First-principles data

Compound  Symmetry  System  Functional  Remark  Result
amorphous SiO₂ with 4.1×10¹⁴ OH/cm²  -  reaction O-H* + HfCp(OMe)3 → O-Hf(C5H5)(OMe)2* + MeOH (HfCp(OMe)3 = (cyclopentadienyl)trimethoxohafnium) at a full inhibitor layer of acetic acid (bound by AcOH + OH* → C2H3O2* + H2O; 3.4 per nm²), at a gas pressure of 10 Pa, in a 1.45 nm² simulation cell  transition-state theory on optB88-vdW//r2SCAN+rVV10  not checked against measurements; one patch of a glass that a learned potential made; the slab has a lower form; with estimated vibrations  Arrhenius activation energy of the surface reaction starting from the adsorbed state at 250 °C 0.52 eV; common logarithm of the forward reaction rate coefficient (per second, from the adsorbed state) at 250 °C 8.1; log10(k_rev/s⁻¹) at 250 °C 10.5; log10 of the probability of reaction per gas-surface collision at 250 °C -5.8
amorphous InGaZnO4 of low density (4.75 g/cm³)  -  Ga atom (bonded to 4 O; 2.68 Å from the defect) at an O vacancy (charge +2; the missing O was bonded to 2 In and 1 Ga; nearest metals In at 2.1 Å, In at 2.3 Å, Ga at 2.7 Å, Ga at 3.3 Å and Ga at 3.9 Å)  r2SCAN  not checked against measurements; a learned potential made the glass; without the cell's charged background, about 0.2 eV higher per unit of positive charge; with the core hole its sign may differ  initial-state contribution to the Ga 1s binding energy shift from the average over Ga atoms in the defect-free film -0.04 eV; Ga 1s binding energy shift in the initial-state approximation, relative to the same atom without the defect 0.14 eV
orthorhombic HfO₂ (hafnia)  #29  Ru substitutional on Hf (Ru_Hf)  HSE06  -  Ru–O nearest-neighbour bond length for charge +3 1.82 Å; magnitude of the Ru displacement from its lattice site for defect charge +3 0.12 Å; Ru–O nearest-neighbour bond length for charge +2 1.82 Å; magnitude of the Ru displacement from its lattice site for defect charge +2 0.06 Å; Ru–O nearest-neighbour bond length for charge +1 1.88 Å; magnitude of the Ru displacement from its lattice site for defect charge +1 0.29 Å